## α-cristobalite SiO2(101) with 4.9 single silanols per nm², gain peak (mostly the B-O stretch of O bonded to B and Si) in the infrared difference spectrum (after less before, reacting groups only, field normal to the surface, 20 cm-1 line width) of the step O-H* + BCl3 → O-BCl2* + HCl, 1.6 nm² cell
r²SCAN+rVV10 results
remark: not checked against measurements; the product may have lower forms
gain in integrated IR intensity per cell, taken as that of one line of matching height: 400 km/mol